Calculated properties

- In-Ga-Zn oxide (amorphous, 1:3:6 metal atomic ratio), O atom (bonded to 1 Ga and 3 Zn; 3.94 Å from the defect) at interstitial H (charge -1; as H on metal; nearest metals Zn at 1.6 Å, Zn at 1.8 Å, Ga at 2.5 Å, Zn at 3.1 Å and Zn at 3.3 Å): HSE06 on r2SCAN geometries (remark: such values missed their lab check; a learned potential made the glass; usually not the lowest form at this charge) electric quadrupole coupling constant C_Q of the O-17 nucleus 2.90 MHz
- amorphous In-Zn oxide (In:Zn = 2:1), O atom (bonded to 4 Zn; 3.45 Å from the defect) at an O vacancy with one H 3.7 Å away (charge -1; as H on metal; the missing O was bonded to 1 In and 2 Zn; the metals nearest to the vacant site are Zn at 1.7 Å, In at 1.8 Å, Zn at 1.8 Å, Zn at 3.0 Å and In at 3.4 Å): LAK on r2SCAN geometries (remark: such values missed their lab check; a learned potential made the glass; it may ionize in a larger cell; metals trap two of the electrons, and in HSE06 such forms are almost never as stable as charge +1) electric quadrupole coupling constant C_Q of the O-17 nucleus 2.93 MHz
- amorphous In-Ga-O with In:Ga = 3:1, O atom (bonded to 3 In and 1 Ga at 2.08 to 2.29 Å), defect-free quenched configuration #5: DFT (r2SCAN) (remark: such values missed their lab check; a learned potential made the glass) electric quadrupole coupling constant C_Q of the O-17 nucleus -3.04 MHz, EFG tensor asymmetry 0.79
- In-Ga-Zn oxide (amorphous, 5:1:6 metal atomic ratio), O atom (bonded to 4 In; 3.43 Å from the defect) at interstitial H (charge -1; as a hydroxyl; nearest metals In at 2.7 Å, Zn at 2.7 Å, Ga at 2.8 Å, Zn at 2.8 Å and Zn at 3.3 Å): HSE06 on r2SCAN geometries (remark: such values missed their lab check; a learned potential made the glass; it may ionize in a larger cell; metals trap two of the electrons, and in HSE06 such forms are almost never as stable as charge +1; the sign means little, as η is near 1) electric quadrupole coupling constant C_Q of the O-17 nucleus 2.37 MHz
- amorphous In-Zn-O with In:Zn = 1:3, O atom (bonded to 4 Zn at 1.95 to 2.02 Å), defect-free quenched configuration #5: HSE06 on r2SCAN geometries (remark: such values missed their lab check; a learned potential made the glass) electric quadrupole coupling constant C_Q of the O-17 nucleus -2.37 MHz
- amorphous In-Zn-O with In:Zn = 1:1, O atom (bonded to 4 Zn at 1.94 to 2.03 Å), defect-free quenched configuration #6: DFT (r2SCAN) (remark: such values missed their lab check; a learned potential made the glass) electric quadrupole coupling constant C_Q of the O-17 nucleus 2.83 MHz, EFG tensor asymmetry 0.40
- amorphous Ga2O3, O atom (bonded to 3 Ga; 2.55 Å from the defect) at an O vacancy (charge +2; the missing O was bonded to 3 Ga; nearest metals Ga at 2.4 Å, Ga at 2.5 Å, Ga at 2.7 Å, Ga at 3.1 Å and Ga at 3.7 Å): HSE06 on r2SCAN geometries (remark: such values missed their lab check; a learned potential made the glass; includes a lasting rearrangement of the glass) electric quadrupole coupling constant C_Q of the O-17 nucleus 6.83 MHz
- amorphous In-Ga-O with In:Ga = 1:5, O atom (bonded to 1 In and 2 Ga; 2.60 Å from the defect) at interstitial H (charge -1; as H on metal; nearest metals In at 1.8 Å, In at 2.0 Å, Ga at 2.8 Å, Ga at 2.8 Å and In at 3.2 Å): HSE06 on r2SCAN geometries (remark: such values missed their lab check; a learned potential made the glass; usually not the lowest form at this charge; includes a lasting rearrangement of the glass) electric quadrupole coupling constant C_Q of the O-17 nucleus 5.06 MHz
- amorphous In-Ga-Zn oxide (In:Ga:Zn = 2:3:1), O atom (bonded to 1 In and 2 Ga; 3.45 Å from the defect) at an O vacancy (charge +2; the missing O was bonded to 1 In and 2 Ga; nearest metals Ga at 2.0 Å, In at 2.0 Å, Ga at 3.0 Å, Ga at 3.1 Å and Ga at 3.5 Å): DFT (r2SCAN) (remark: such values missed their lab check; a learned potential made the glass) electric quadrupole coupling constant C_Q of the O-17 nucleus 5.42 MHz, EFG tensor asymmetry 0.35
- amorphous In-Ga-O with In:Ga = 1:2, O atom (bonded to 2 In and 2 Ga; 3.90 Å from the defect) at interstitial H (charge +1; as a hydroxyl; nearest metals Ga at 2.6 Å, Ga at 2.6 Å, Ga at 2.7 Å, Ga at 3.1 Å and In at 3.3 Å): LAK on r2SCAN geometries (remark: such values missed their lab check; a learned potential made the glass; includes a lasting rearrangement of the glass) electric quadrupole coupling constant C_Q of the O-17 nucleus 1.76 MHz
- amorphous In-Zn-O with In:Zn = 5:1, O atom (bonded to 3 In and 1 Zn; 3.33 Å from the defect) at an O vacancy (charge +2; the missing O was bonded to 3 In; nearest metals In at 2.5 Å, In at 2.6 Å, In at 2.6 Å, In at 3.4 Å and In at 3.4 Å): HSE06 on r2SCAN geometries (remark: such values missed their lab check; a learned potential made the glass) electric quadrupole coupling constant C_Q of the O-17 nucleus -2.56 MHz
- In-Ga-Zn oxide (amorphous, 3:1:1 metal atomic ratio), O atom (bonded to 2 In and 2 Zn at 2.00 to 2.12 Å), defect-free quenched configuration #7: HSE06 on r2SCAN geometries (remark: such values missed their lab check; a learned potential made the glass) electric quadrupole coupling constant C_Q of the O-17 nucleus 2.18 MHz